SrMgAl4 (space group P6/mmm) / PBEsol / B_0: 46 GPa
Cs2NiBr5 (space group P4/mmm) / PBEsol / B_0: 12 GPa
Ca3Re2O7 (space group I4/mmm) / PET-MAD-S 1.6 (machine-learned potential) / B_0: 171 GPa
face-centered cubic Pd / EAM (force field) / B_0: 195 GPa; vs experiment: bulk modulus 189 GPa (fcc, 293 K, adiabatic)
Ag8Cu (space group P-3m1) / GFN1-xTB (tight binding) / B_0: 110 GPa
VMn4Mo5 (space group P4/mmm) / PBEsol / B_0: 278 GPa
HfPtIn5 (space group P4/mmm) / HISS / B_0: 95 GPa
Ba2CN2H2 (space group P-3m1) / HSE06 / B_0: 40 GPa
Ba2AlBi5 (space group I4mm) / PBEsol / B_0: 37 GPa
Au6NiBi (space group P4/mmm), at the lattice parameters of Pd6NiBi / PET-OMat-S (machine-learned potential) / B_0: 253 GPa
Sr2FeCuP2 (space group P-6m2) / PET-OMat-S (machine-learned potential) (remark: not the ground state) / B_0: 67 GPa
Mg2PdAl (space group P4/mmm) / SevenNet-0 (machine-learned potential) / B_0: 92 GPa
MnNi3S4 (space group P-43m) / PBEsol / B_0: 75 GPa
Cr2NiZn (space group P4/mmm) / PET-OMat-S (machine-learned potential) / B_0: 97 GPa
FeRh2Ga (space group P4/mmm) / PET-OMat-S (machine-learned potential) / B_0: 180 GPa
Ag4Zn2TiGeTe8 (space group C2) / SevenNet-0 (machine-learned potential) / B_0: 40 GPa
AuSnSb (space group F-43m) / r2SCAN / B_0: 74 GPa
Cs2CdF4 (space group I4/mmm), at the lattice parameters of Cs2MnF4 / HSEsol / B_0: 59 GPa
CoSnAl2 (space group Cmcm), at the lattice parameters of CoGaAl2 / r2SCAN / B_0: 198 GPa
VW7 (space group P4/mmm) / r2SCAN / B_0: 305 GPa
CsMg3CdP3 (space group Pmm2), on the lattice of CsMg3CdAs3 / PBEsol / B_0: 23 GPa
RbZn2Cl5 (space group C2) / PBEsol / B_0: 8 GPa
Sm2Ir3PdSi4 (space group P-4m2) / SevenNet-0 (machine-learned potential) / B_0: 159 GPa
RuPd3Pt2Si3 (space group Amm2) / r2SCAN / B_0: 201 GPa